{"formula": "Ti6C", "sg": "#162", "case": "using the Ti6N cell parameters", "xc": "r²SCAN", "lowest zone-center optical phonon frequency (negative if imaginary) [cm⁻¹]": 138.9}
{"formula": "Ge3Si2", "sg": "R-3m", "xc": "r²SCAN", "lattice constant a [Å]": 3.941, "lattice parameter c [Å]": 48.25, "mass per unit volume [g cm⁻³]": 4.207, "average distance from each atom to its closest neighbor [Å]": 2.405, "shortest Ge–X distance (X in the first shell) [Å]": 2.396, "first-shell Ge bond distance (max.) [Å]": 2.447}
{"formula": "CdMg3S4", "sg": "#25", "xc": "PBEsol+D3(BJ)", "remark": "without LO-TO splitting", "ω_max(Γ) [cm⁻¹]": 366}
{"formula": "CuNbF6", "sg": "#225", "xc": "LDA", "ν_VRH": 0.445, "longitudinal wave speed cL in a polycrystal [km s⁻¹]": 4.702, "S-wave velocity of the polycrystalline material [km s⁻¹]": 1.479, "Debye temperature derived from elastic moduli [K]": 199.2}